Calculated properties

[DFT (r2SCAN)] Fe3Ta4 [P6/mmm, No. 191]: R(450 nm) = 62 %, R(550 nm) = 58 %, R(633 nm) = 59 %, R(650 nm) = 59 %
[r²SCAN+rVV10] ZnLa3O [Cmcm, No. 63]: R(450 nm) = 62 %, R(550 nm) = 66 %, R(633 nm) = 67 %, R(650 nm) = 67 %
[DFT (r2SCAN)] Ga3Zn3La [P2_1/m, No. 11]: R(450 nm) = 63 %, R(550 nm) = 64 %, R(633 nm) = 64 %, R(650 nm) = 64 %
[DFT (r2SCAN)] ordered BaMgGe0.5Si0.5 [P4mm, No. 99]: R(450 nm) = 47 %, R(550 nm) = 50 %, R(633 nm) = 50 %, R(650 nm) = 50 %
[DFT (r2SCAN)] MgPdCuSi [F-43m]: R(450 nm) = 49 %, R(550 nm) = 44 %, R(633 nm) = 31 %, R(650 nm) = 27 %
[DFT (r2SCAN)] LaIrIn4Ga [P4/mmm]: R(450 nm) = 55 %, R(550 nm) = 61 %, R(633 nm) = 61 %, R(650 nm) = 61 %
[DFT (r2SCAN)] Sn4Zr6Y [R-3m, No. 166]: R(450 nm) = 44 %, R(550 nm) = 47 %, R(633 nm) = 47 %, R(650 nm) = 48 %
[DFT (r2SCAN)] CoYLa3 [C2/m, No. 12]: R(450 nm) = 56 %, R(550 nm) = 58 %, R(633 nm) = 57 %, R(650 nm) = 57 %
[DFT (r2SCAN)] Ni2NdP2 [I4/mmm, No. 139]: R(450 nm) = 41 %, R(550 nm) = 47 %, R(633 nm) = 49 %, R(650 nm) = 49 %
[DFT (r2SCAN)] InPd2Mg8 [C2/m, No. 12]: R(450 nm) = 83 %, R(550 nm) = 84 %, R(633 nm) = 83 %, R(650 nm) = 83 %
[DFT (r2SCAN)] NiAsP [Pmn21]: R(450 nm) = 57 %, R(550 nm) = 57 %, R(633 nm) = 58 %, R(650 nm) = 58 %
[DFT (r2SCAN)] Ga6AgCu6 [Immm, No. 71]: R(450 nm) = 71 %, R(550 nm) = 72 %, R(633 nm) = 73 %, R(650 nm) = 74 %
[DFT (r2SCAN)] Ga2Pt2Sr [P4/nmm, No. 129]: R(450 nm) = 56 %, R(550 nm) = 61 %, R(633 nm) = 63 %, R(650 nm) = 63 %
[DFT (r2SCAN)] Sn6Ag6Ca [Immm, No. 71]: R(450 nm) = 67 %, R(550 nm) = 71 %, R(633 nm) = 71 %, R(650 nm) = 70 %
[DFT (r2SCAN)] ordered Mg3In0.8Ga0.2 [P4/mmm, No. 123]: R(450 nm) = 82 %, R(550 nm) = 80 %, R(633 nm) = 84 %, R(650 nm) = 84 %
[DFT (r2SCAN)] CuSr2Ge2 [C2/m, No. 12]: R(450 nm) = 39 %, R(550 nm) = 44 %, R(633 nm) = 40 %, R(650 nm) = 40 %
[DFT (r2SCAN)] Ag2Pd7Sr3 [R-3m, No. 166]: R(450 nm) = 50 %, R(550 nm) = 58 %, R(633 nm) = 58 %, R(650 nm) = 58 %
[DFT (r2SCAN)] CoEuLaH6 [F-43m, No. 216]: R(450 nm) = 19 %, R(550 nm) = 28 %, R(633 nm) = 27 %, R(650 nm) = 27 %
[DFT (r2SCAN)] Hf3Ir2Si3 [Cmcm]: R(450 nm) = 46 %, R(550 nm) = 45 %, R(633 nm) = 47 %, R(650 nm) = 47 %
[DFT (r2SCAN)] ordered Ba0.5Sr0.5Mg0.5Zn0.5 [F-43m, No. 216]: R(450 nm) = 49 %, R(550 nm) = 61 %, R(633 nm) = 57 %, R(650 nm) = 57 %
[DFT (r2SCAN)] CuPt2Mg [I4/mmm, No. 139]: R(450 nm) = 54 %, R(550 nm) = 53 %, R(633 nm) = 62 %, R(650 nm) = 63 %
[DFT (r2SCAN)] PbPd2La2 [P4/mbm, No. 127]: R(450 nm) = 46 %, R(550 nm) = 43 %, R(633 nm) = 47 %, R(650 nm) = 48 %
[DFT (r2SCAN)] Sc3IrGe3 [Cmcm]: R(450 nm) = 43 %, R(550 nm) = 46 %, R(633 nm) = 45 %, R(650 nm) = 46 %
[DFT (r2SCAN)] Al2Rh3Mg [P4/mmm, No. 123]: R(450 nm) = 50 %, R(550 nm) = 52 %, R(633 nm) = 53 %, R(650 nm) = 54 %